Crystal; System; Functional; Remark; Hf 4f7/2 XPS peak position on a binding-energy scale zeroed at the adsorbate-free surface's vacuum level and calibrated with one measured line [eV]
a-HfO2 with OH coverage of 6.7 nm⁻²; "surface Hf atom (bonded to 6 O, and to N of the adsorbate; 3.2 Å below the adsorbate-free surface's top heavy atom) beside intact adsorbed pyridine, coverage 0.84 × 10¹⁴ cm⁻²"; HSE06 ΔSCF on r²SCAN+rVV10 geometries; "its lab check passed, but had no case like this; one small patch, and a learned potential made the glass; its calibration, in a metal, may not carry over; less sure for a transition metal in a compound"; 20.77
α-cristobalite SiO2(101) with 4.9 single silanols per nm²; "Hf atom (in CH3Cl2HfO; bonded to O and 2 Cl, and to 2 O of the surface) of the adsorbed product of the step O-HfCl3* + MeOH → O-HfCl2(OMe)* + HCl (earlier: HfCl4 binds at O-H and loses Cl as HCl), coverage 0.61 per nm²"; HSE06 ΔSCF on r²SCAN+rVV10 geometries; "its lab check passed, but had no case like this; its calibration, in a metal, may not carry over; the product may have lower forms; less sure for a transition metal in a compound"; 22.84